(110)-oriented monoclinic MnSb4 surface (C2/m, monoclinic), 11.8 Å thick film; GGA-PBE; surface energy: 0.67 J m-2
PtGe4 (P4/nbm); PET-MAD-S 1.6 (machine-learned potential) (remark: without LO-TO splitting); highest optical phonon frequency at Γ: 197 cm-1
(100)-oriented monoclinic AuCuAl2 surface (P21/m, monoclinic), 18.6 Å thick film; RPBE; DOS near EF (about ±0.2 eV): 0.248 states/eV per atom
BaSrF2Cl2 (Imma); GGA-PBE; density: 4.146 g/cm³; mean nearest-neighbour (NN) spacing: 2.768 Å; length of lattice vector a: 6.081 Å; lattice constant b: 6.123 Å; lattice parameter c: 14.37 Å; average nearest-neighbor distance around Sr (CN = 4): 2.518 Å